DFT results

Q: What does r²SCAN+U+rVV10 give for CsCo2PuCl8 [R32]?
A: The Co spin moment magnitude (with SOC) is 2.55 μB, the Pu spin moment magnitude (with SOC) is 4.55 μB and the net spin moment with SOC is 1.12 μB per formula unit.

Task: estimate the r²SCAN+rVV10 result for Tl3Sr2UTe6 [C2/m].
Answer: U spin moment magnitude (with SOC) 1.58 μB

Q: What does r²SCAN+U give for monoclinic Sr$_{2}$ScUO$_{6}$ [P2$_{1}$/c]?
A: The U spin moment magnitude (with SOC) is 0.83 μB and the net spin moment with SOC is 0.95 μB per formula unit.

Task: estimate the r²SCAN+rVV10 result for monoclinic Na$_{2}$SrNpCl$_{8}$ [P2/m].
Answer: Np spin moment magnitude (with SOC) 2.72 μB and net spin moment with SOC 2.87 μB per formula unit

Q: What does r2SCAN give for tetragonal La$_{3}$AcCu$_{2}$O$_{8}$ [P4mm]?
A: The Cu spin moment magnitude (with SOC) is 0.47 μB.

Q: What does r2SCAN give for monoclinic IrPd$_{2}$Pt$_{6}$ [C2/m]?
A: The Ir spin moment magnitude (with SOC) is 0.00 μB, the Pd spin moment magnitude (with SOC) is 0.00 μB and the net spin moment with SOC is 0.00 μB per formula unit.

Q: What does r²SCAN+rVV10 give for monoclinic K$_{2}$CeU$_{2}$S$_{6}$ [C2/m]?
A: The Ce spin moment magnitude (with SOC) is 1.01 μB, the U spin moment magnitude (with SOC) is 2.12 μB and the net spin moment with SOC is 5.75 μB per formula unit.

Task: estimate the r2SCAN result for trigonal Li$_{3}$NpAs$_{2}$ [P$\bar{3}$m1].
Answer: Np spin moment magnitude (with SOC) 3.62 μB and net spin moment with SOC 3.87 μB per formula unit

Task: estimate the r2SCAN result for tetragonal Ti$_{2}$NiIr$_{2}$CuGa$_{2}$ [P$\bar{4}$m2].
Answer: Ni spin moment magnitude (with SOC) 0.75 μB

Q: What does r2SCAN give for rhombohedral Pa$_{6}$NpN$_{12}$ [R$\bar{3}$]?
A: The Np spin moment magnitude (with SOC) is 0.97 μB.

Task: estimate the r²SCAN+U+rVV10 result for orthorhombic Tl$_{3}$CoCl$_{6}$ [Cmc2$_{1}$].
Answer: Co spin moment magnitude (with SOC) 2.60 μB and net spin moment with SOC 3.96 μB per formula unit

Task: estimate the r²SCAN+rVV10 result for orthorhombic UGeTe$_{4}$ [Cmc2$_{1}$].
Answer: U spin moment magnitude (with SOC) 1.97 μB

Task: estimate the r2SCAN result for cubic ScFe$_{4}$Sn [F$\bar{4}$3m].
Answer: Sc spin moment magnitude (with SOC) 0.47 μB, Fe spin moment magnitude (with SOC) 2.80 μB and net spin moment with SOC 10.13 μB per formula unit

Task: estimate the r2SCAN result for orthorhombic Co$_{3}$Ni$_{4}$Pt$_{4}$ [Immm].
Answer: Co spin moment magnitude (with SOC) 2.10 μB, Ni spin moment magnitude (with SOC) 0.84 μB, Pt spin moment magnitude (with SOC) 0.37 μB and net spin moment with SOC 10.42 μB per formula unit

Task: estimate the r²SCAN+U+rVV10 result for trigonal K$_{3}$TlMn$_{2}$Br$_{9}$ [P$\bar{3}$m1].
Answer: Tl spin moment magnitude (with SOC) 0.18 μB and Mn spin moment magnitude (with SOC) 4.41 μB

Task: estimate the r2SCAN result for orthorhombic FeNiPt$_{2}$ [Cmmm].
Answer: Fe spin moment magnitude (with SOC) 3.38 μB, Ni spin moment magnitude (with SOC) 0.97 μB, Pt spin moment magnitude (with SOC) 0.42 μB and net spin moment with SOC 4.99 μB per formula unit

Task: estimate the r2SCAN result for FeCuSb2 [P-3m1].
Answer: Fe spin moment magnitude (with SOC) 2.58 μB

Task: estimate the r2SCAN result for tetragonal RuPt$_{8}$ [I4/mmm].
Answer: Ru spin moment magnitude (with SOC) 1.88 μB, Pt spin moment magnitude (with SOC) 0.29 μB and net spin moment with SOC 4.10 μB per formula unit

Task: estimate the r2SCAN result for monoclinic HfFeAl$_{2}$ [P2$_{1}$/m].
Answer: Fe spin moment magnitude (with SOC) 2.13 μB

Task: estimate the r2SCAN result for hexagonal Sc$_{6}$RhSb$_{2}$ [P$\bar{6}$2m].
Answer: Rh spin moment magnitude (with SOC) 0.15 μB and net spin moment with SOC 3.36 μB per formula unit

Q: What does r2SCAN give for orthorhombic CaNiIr [Imma]?
A: The Ni spin moment magnitude (with SOC) is 0.00 μB and the net spin moment with SOC is 0.00 μB per formula unit.

Q: What does r²SCAN+rVV10 give for tetragonal Na$_{2}$NpCl$_{6}$ [P4$_{2}$/mnm]?
A: The Np spin moment magnitude (with SOC) is 2.72 μB and the net spin moment with SOC is 2.87 μB per formula unit.

Task: estimate the r²SCAN+U result for CsUI6 [R-3].
Answer: U spin moment magnitude (with SOC) 1.41 μB

Task: estimate the r²SCAN+rVV10 result for rhombohedral Cs$_{4}$La$_{3}$CeTe$_{8}$ [R$\bar{3}$m].
Answer: Ce spin moment magnitude (with SOC) 1.03 μB and net spin moment with SOC 0.99 μB per formula unit

Q: What does r²SCAN+rVV10 give for LiTl2RuCl6 [P-3m1]?
A: The Ru spin moment magnitude (with SOC) is 0.71 μB.

Q: What does r2SCAN give for CaAg2PuS4 [I-4m2]?
A: The Pu spin moment magnitude (with SOC) is 4.05 μB and the net spin moment with SOC is 3.99 μB per formula unit.

Task: estimate the r2SCAN result for orthorhombic LaYbS$_{3}$ [Pnma].
Answer: Yb spin moment magnitude (with SOC) 0.69 μB

Task: estimate the r²SCAN+rVV10 result for cubic EuPo [Fm$\bar{3}$m].
Answer: Eu spin moment magnitude (with SOC) 6.89 μB and net spin moment with SOC 6.99 μB per formula unit

Task: estimate the r2SCAN result for Ba2SrReO6 [R-3].
Answer: Re spin moment magnitude (with SOC) 0.40 μB and net spin moment with SOC 0.92 μB per formula unit

Task: estimate the r²SCAN+U+rVV10 result for triclinic KTl$_{2}$MnBr$_{6}$ [P$\bar{1}$].
Answer: Mn spin moment magnitude (with SOC) 4.01 μB and net spin moment with SOC 4.01 μB per formula unit

Q: What does r2SCAN give for orthorhombic Ti$_{2}$Ta$_{2}$Zn [Fmmm]?
A: The Ti spin moment magnitude (with SOC) is 0.63 μB.

Task: estimate the r²SCAN+rVV10 result for Ba2YNpS6 [P21/c].
Answer: Np spin moment magnitude (with SOC) 2.12 μB